Simulation summary

* C6H4Cl5NSTe2 (P-1): r²SCAN+rVV10 size of the S NMR quadrupolar coupling C$_{Q}$ 16.3 MHz, highest nuclear quadrupole resonance frequency of sulfur 8.31 MHz
* Sc2MgPd3 (P-3m1): DFT (r2SCAN) ⟨ε$_{2}$^inter⟩ (800–2500 nm) 21
* TeSeF (P$\bar{1}$): r²SCAN+rVV10 σ$_{abs}$/V for a small spherical nanoparticle in water at λ = 400–700 nm 14 μm²/μm³, σ$_{abs}$/V for a small spherical nanoparticle in water at λ = 700–1350 nm 3.0 μm²/μm³
* Ca$_{2}$MgPt$_{2}$Sn$_{3}$ (Cm): DFT (r2SCAN) Ca 3d partial density of states at the Fermi level per eV per Ca atom 0.37, Pt 5d partial density of states at the Fermi level per eV per Pt atom 0.16, Sn 5s partial density of states at the Fermi level per eV per Sn atom 0.040, Sn 5p partial density of states at the Fermi level per eV per Sn atom 0.39
* UOs$_{2}$Si$_{2}$ (I4/mmm): DFT (r2SCAN) incompressibility 189 GPa
* NiSeCl (Pmmn): r²SCAN+rVV10 V$_{zz}$ at the Ni nucleus -4.59 ×10²¹ V/m², quadrupole asymmetry parameter for nickel 0.04, size of the Ni NMR quadrupolar coupling C$_{Q}$ 18.0 MHz, highest nuclear quadrupole resonance frequency of nickel 8.99 MHz, V$_{zz}$ at the Se nucleus 8.22 ×10²¹ V/m², quadrupole asymmetry parameter for selenium 0.37
* hexagonal BN: r²SCAN+rVV10 size of the N NMR quadrupolar coupling C$_{Q}$ 0.066 MHz, highest nuclear quadrupole resonance frequency of nitrogen 0.049 MHz
* C$_{2}$H$_{4}$CdIN$_{5}$ (P2$_{1}$/c): r²SCAN+rVV10 effective mass m$_{n}$* for electrons 18° away from the a axis 0.58 m_0, effective mass of electrons along the crystallographic b axis 0.83 m_0, effective mass of electrons at an angle of 18° to the normal of the ab plane 1.4 m_0
* BaSr2O (Fd-3m): r²SCAN+rVV10 average partial charge on barium by Bader partitioning -0.20 e, average partial charge on strontium by Bader partitioning 0.92 e, average partial charge on oxygen by Bader partitioning -1.63 e
* CaZnVF$_{6}$ (P$\bar{3}$1c): r²SCAN+U valence-band separation E$_{v1}$ − E$_{v2}$ within the VBM spin channel 0.00 eV
* Y$_{2}$AgAuS$_{4}$ (P$\bar{6}$m2): r²SCAN+rVV10 V$_{zz}$ at the Ag nucleus -23.2 ×10²¹ V/m², quadrupole asymmetry parameter for silver 0.00, V$_{zz}$ at the Y nucleus 2.23 ×10²¹ V/m², quadrupole asymmetry parameter for yttrium 0.00
* UNi4Sn (F-43m): DFT (r2SCAN) R(450 nm) 55 %, R(550 nm) 55 %, R(633 nm) 51 %, R(650 nm) 51 %
* Hf$_{2}$CoIr$_{2}$CuGa$_{2}$ (P$\bar{4}$m2), Ir-193 Mossbauer data: DFT (r2SCAN) ⟨δ⟩ relative to Ir metal 0.95 mm/s
* TiPtGa$_{2}$ (Cmcm): DFT (r2SCAN) ⟨ε$_{2}$^inter⟩ (800–2500 nm) 24
* Au$_{2}$S (Pn$\bar{3}$m): DFT (r2SCAN) average partial charge on gold by Bader partitioning 0.16 e, average partial charge on sulfur by Bader partitioning -0.32 e
* C$_{8}$H$_{7}$BrN$_{2}$ (P2$_{1}$/c): r²SCAN+rVV10 V$_{zz}$ at the Br nucleus 76.3 ×10²¹ V/m², quadrupole asymmetry parameter for bromine 0.03, size of the Br NMR quadrupolar coupling C$_{Q}$ 570 MHz, highest nuclear quadrupole resonance frequency of bromine 285 MHz